ωB97M-V//ωB97X-D3(BJ) run on gas-phase DI channel e⁻ + BCl2 → 2e⁻ + BCl⁺ + Cl (remark: not checked against measurements) finished: thermochemical threshold at 0 K = 13.32 eV
ωB97M-V//ωB97X-D3(BJ) run on gas-phase dissociative electron attachment e⁻ + Si(NMe2)3(OEt) → Si(NMe2)2(OEt) + NMe2⁻ (remark: not checked against measurements) finished: thermochemical threshold at 0 K = 3.92 eV
CCSD(T)//ωB97X-D3(BJ) run on gas-phase DEA reaction CF3CH2OH + e⁻ → OCH2CF3⁻ + H, parent molecule: 2,2,2-trifluoroethanol (remark: not checked against measurements) finished: thermochemical threshold at 0 K = 2.02 eV
CCSD(T)//ωB97X-D3(BJ) run on gas-phase DI channel e⁻ + CoBr(CO)2 → 2e⁻ + Co(CO)2⁺ + Br (remark: not checked against measurements) finished: thermochemical threshold at 0 K = 10.27 eV
ωB97M-V//ωB97X-D3(BJ) run on the gas-phase dissociative electron attachment e⁻ + Ir(CO)(CNMe) → Ir(CO)⁻ + CNMe, CNMe: methyl isocyanide (remark: not checked against measurements; unsure, as CCSD(T) disagrees; includes a large, rough spin-orbit shift) finished: thermochemical threshold at 0 K = 1.38 eV
ωB97M-V//ωB97X-D3(BJ) run on the gas-phase dissociative electron attachment e⁻ + CH2FO → HCOF + H⁻, parent molecule: fluoromethoxy radical (remark: not checked against measurements) finished: thermochemical threshold at 0 K = -0.31 eV
CCSD(T)//ωB97X-D3(BJ) run on gas-phase DI channel e⁻ + SiFCl2I → 2e⁻ + SiFClI⁺ + Cl (remark: not checked against measurements) finished: thermochemical threshold at 0 K = 12.45 eV
r2SCAN-D4//ωB97X-D3(BJ) run on the gas-phase dissociative ionization e⁻ + SnMe(OH)2 → Sn(OH)2 + CH3⁺ + 2 e⁻ (remark: not checked against measurements) finished: thermochemical threshold at 0 K = 10.90 eV
PBE0-D3(BJ)//ωB97X-D3(BJ) run on gas-phase dissociative electron attachment e⁻ + [AlMe2Cl]2 → AlMe2Cl⁻ + AlMe2Cl (remark: not checked against measurements) finished: thermochemical threshold at 0 K = 0.95 eV
r2SCAN-D4//ωB97X-D3(BJ) run on gas-phase ion-pair formation e⁻ + Ir(acac)(CO)2 → Ir(acac)(CO)⁻ + CO⁺ + e⁻, acac: acetylacetonato (remark: not checked against measurements) finished: thermochemical threshold at 0 K = 15.38 eV
B2GP-PLYP-D3(BJ)//ωB97X-D3(BJ) run on gas-phase dissociative ionization e⁻ + CoMe2 → CoMe + CH3⁺ + 2 e⁻ (remark: not checked against measurements; spin-contaminated; an electronic state is unsure) finished: thermochemical threshold at 0 K = 12.22 eV
CCSD(T)//ωB97X-D3(BJ) run on gas-phase SiH3⁺ formation via e⁻ + Sn(SiH3)2 → Sn(SiH3) + SiH3⁺ + 2e⁻ (remark: not checked against measurements) finished: thermochemical threshold at 0 K = 10.29 eV
r2SCAN-D4//ωB97X-D3(BJ) run on gas-phase DI channel e⁻ + TiF(NH2) → 2e⁻ + Ti(NH2)⁺ + F (remark: not checked against measurements) finished: thermochemical threshold at 0 K = 12.92 eV
r2SCAN-D4//ωB97X-D3(BJ) run on gas-phase electron-impact dissociative ionization C2H3Cl + e⁻ → Cl⁺ + C2H3 + 2e⁻, parent molecule: chloroethylene finished: thermochemical threshold at 0 K = 16.94 eV
ωB97M-V//ωB97X-D3(BJ) run on the gas-phase dissociative ionization e⁻ + CH2OH → CH2 + OH⁺ + 2 e⁻, parent molecule: hydroxymethyl radical (remark: not checked against measurements) finished: thermochemical threshold at 0 K = 17.54 eV
PBE0-D3(BJ)//ωB97X-D3(BJ) run on the gas-phase dissociative ionization e⁻ + MnH → Mn + H⁺ + 2 e⁻ (remark: not checked against measurements; a ground state's spin is unsure) finished: thermochemical threshold at 0 K = 15.39 eV
ωB97M-V//ωB97X-D3(BJ) run on the gas-phase dissociative ionization e⁻ + Sr(allyl) → Sr⁺ + allyl + 2 e⁻ (remark: not checked against measurements) finished: thermochemical threshold at 0 K = 7.21 eV
PBE0-D3(BJ)//ωB97X-D3(BJ) run on the gas-phase dissociative electron attachment e⁻ + GaH2(OSiMe3) → GaH2⁻ + OSiMe3 (remark: not checked against measurements) finished: thermochemical threshold at 0 K = 3.45 eV
CCSD(T)//ωB97X-D3(BJ) run on the gas-phase dissociative ionization e⁻ + CF3OCHF2 → CF3O + CHF2⁺ + 2 e⁻, parent molecule: difluoromethyl trifluoromethyl ether finished: thermochemical threshold at 0 K = 13.22 eV
PBE0-D3(BJ)//ωB97X-D3(BJ) run on dissociative electron attachment to gas-phase CF2I yielding F⁻ and CFI (remark: not checked against measurements) finished: thermochemical threshold at 0 K = 1.09 eV
ωB97M-V//ωB97X-D3(BJ) run on gas-phase dissociative electron attachment e⁻ + TiCl3(OiPr) → TiCl3 + OiPr⁻ (remark: not checked against measurements) finished: thermochemical threshold at 0 K = 2.23 eV
CCSD(T)//ωB97X-D3(BJ) run on gas-phase dissociative ionization e⁻ + SnMe3F → SnMe2F + CH3⁺ + 2 e⁻ (remark: not checked against measurements) finished: thermochemical threshold at 0 K = 12.82 eV
PBE0-D3(BJ)//ωB97X-D3(BJ) run on the gas-phase dissociative ionization e⁻ + B2(OH)4 → HOBB(OH)2⁺ + OH + 2 e⁻, parent molecule: tetrahydroxydiboron (remark: not checked against measurements; a structure keeps a stray imaginary mode) finished: thermochemical threshold at 0 K = 12.40 eV
ωB97M-V//ωB97X-D3(BJ) run on gas-phase EI fragmentation pathway Fe(CO)2(NO) + e⁻ → [Fe(CO)(NO)]⁺ + CO + 2e⁻ (remark: not checked against measurements; spin-contaminated; a ground state's spin is unsure) finished: thermochemical threshold at 0 K = 8.21 eV
r2SCAN-D4//ωB97X-D3(BJ) run on gas-phase dissociative ionization e⁻ + SiCpF3 → SiF3⁺ + Cp + 2 e⁻ (remark: not checked against measurements) finished: thermochemical threshold at 0 K = 12.47 eV
B2GP-PLYP-D3(BJ)//ωB97X-D3(BJ) run on gas-phase ion-pair formation e⁻ + MeCH=NH → CH3CHN⁺ (rearranged) + H⁻ + e⁻, parent molecule: ethanimine (remark: not checked against measurements) finished: thermochemical threshold at 0 K = 9.60 eV
PBE0-D3(BJ)//ωB97X-D3(BJ) run on gas-phase electron-impact dissociative ionization RhO(OH) + e⁻ → O⁺ + Rh(OH) + 2e⁻ (remark: not checked against measurements) finished: thermochemical threshold at 0 K = 17.92 eV
r2SCAN-D4//ωB97X-D3(BJ) run on gas-phase dissociative electron attachment e⁻ + OtBu → Me2CO + CH3⁻, parent molecule: tert-butoxyl radical (remark: not checked against measurements) finished: thermochemical threshold at 0 K = 0.19 eV
CCSD(T)//ωB97X-D3(BJ) run on the gas-phase dissociative electron attachment e⁻ + GaCl(OEt) → GaCl⁻ + OEt (remark: not checked against measurements; a structure keeps a stray imaginary mode) finished: thermochemical threshold at 0 K = 1.33 eV
r2SCAN-D4//ωB97X-D3(BJ) run on the gas-phase dissociative ionization e⁻ + tBu-dad → (CH3)3CNCHCHN⁺ (as loosely held pieces) + tBu + 2 e⁻, parent molecule: 1,4-di-tert-butyl-1,4-diazabutadiene finished: thermochemical threshold at 0 K = 9.09 eV
PBE0-D3(BJ)//ωB97X-D3(BJ) run on the gas-phase ion-pair formation e⁻ + ZnEtF → ZnEt⁺ + F⁻ + e⁻ (remark: not checked against measurements) finished: thermochemical threshold at 0 K = 9.07 eV
PBE0-D3(BJ)//ωB97X-D3(BJ) run on gas-phase CF3⁺ formation via e⁻ + Ti(CF3)Cl3 → TiCl3 + CF3⁺ + 2e⁻ (remark: not checked against measurements) finished: thermochemical threshold at 0 K = 10.93 eV